Calculated properties

| formula | symmetry | case | functional | remark | result |
|---|---|---|---|---|---|
| (CH3)2NNH2 on PF3-precovered Mo(110) (3.6 PF3/nm²) | - | 1.12 nm² surface supercell | rev-vdW-DF2 | this method missed its lab check on clean surfaces | adsorption energy ΔE_ads (exothermic negative) -2.22 eV; ΔΔE_ads vs. clean surface (positive = weaker binding) -0.44 eV |
| amorphous In-Zn oxide (In:Zn = 1:3) | - | Zn atom (neighbours O at 1.95, 1.95, 2.01 and 2.04 Å; nearest metal Zn at 2.78 Å; 2.17 Å from the defect) at interstitial H (charge +1; as a hydroxyl; nearest metals Zn at 2.2 Å, Zn at 2.3 Å, Zn at 2.5 Å, Zn at 2.7 Å and Zn at 2.7 Å) | r2SCAN meta-GGA | not checked against measurements; a learned potential made the glass; without the cell's charged background, about 0.2 eV higher per unit of positive charge; with the core hole its sign may differ | initial-state contribution to the Zn 1s binding energy shift from the average over Zn atoms in the defect-free film -0.02 eV; initial-state Zn 1s core-level binding energy shift relative to the same atom in the defect-free structure 0.36 eV |
| BF3 adsorbed on bare rutile SnO2(110) | - | coverage 0.78 per nm², reacted: split into BF2 (on O and Sn) and F (on Sn), 1 B-F bond opened | RPBE-D3//r2SCAN+rVV10 | not checked against measurements; depends on the slab's thickness; other products may be lower | energy change on reactive adsorption of the gas-phase molecule (negative if exothermic) -1.56 eV |
| amorphous Ga2O3 | - | O atom (bonded to 3 Ga; 2.82 Å from the defect) at interstitial H (charge -1; as a hydroxyl; nearest metals Ga at 2.4 Å, Ga at 2.5 Å, Ga at 2.6 Å, Ga at 2.6 Å and Ga at 2.9 Å) | r2SCAN meta-GGA | not checked against measurements; a learned potential made the glass; metals trap two of the electrons; includes a lasting rearrangement of the glass; without the cell's charged background, about 0.2 eV higher per unit of positive charge; with the core hole its sign may differ | initial-state contribution to the O 1s binding energy shift from the average over O atoms in the defect-free film 0.25 eV; initial-state O 1s core-level binding energy shift relative to the same atom in the defect-free structure 0.47 eV |
| intermediate species in Si–O bond rupture through attack of OH⁻ on Si(OSiH3)F2-OSiH3 (a molecular model of SiO2) in aqueous medium | - | no further explicit waters, etchant at 1 mol/L, associative path; at this point: adduct | ωB97M-V/SMD//B3LYP-D4 | - | bond order (Wiberg) of the Si–O linkage to the departing fragment 0.66; IAO partial charge of the central Si 1.94 e; IAO charge q(O) of the leaving atom -1.03 e |
| wurtzite GaN | P63mc | Fe on Ga's site next to Ge on Ga's site, charge 0, spin 2, about C1 symmetry | HSE06 hybrid DFT | - | total iron spin population 3.64 electrons; total gallium spin population 0.07 electrons; total germanium spin population 0.00 electrons; total nitrogen spin population 0.28 electrons |
| a-GaZnO (Ga:Zn = 1:2) | - | Ga atom (bonded to 4 O; 3.94 Å from the defect) at interstitial H (charge +1; as a hydroxyl; nearest metals Ga at 2.4 Å, Zn at 2.5 Å, Zn at 2.5 Å, Zn at 2.7 Å and Zn at 2.7 Å) | r2SCAN meta-GGA | such values missed their lab check; a learned potential made the glass; includes a lasting rearrangement of the glass | ⁷¹Ga quadrupole coupling constant (C_Q) 16.6 MHz; quadrupolar asymmetry 0.41 |
| gaseous Co(NMe2) | - | name: (dimethylamido)cobalt | G0W0@ωB97X-D3(BJ)//ωB97X-D3(BJ) | not checked against measurements; a ground state's spin is unsure; spin-contaminated | binding energy of occupied level 1 counted down from the HOMO, degenerate levels counted once 6.8 eV; binding energy of occupied level 2 counted down from the HOMO, degenerate levels counted once 7.4 eV; binding energy of occupied level 3 counted down from the HOMO, degenerate levels counted once 7.7 eV; binding energy of occupied level 4 counted down from the HOMO, degenerate levels counted once 8.0 eV; binding energy of occupied level 5 counted down from the HOMO, degenerate levels counted once 8.3 eV; binding energy of occupied level 6 counted down from the HOMO, degenerate levels counted once 8.6 eV |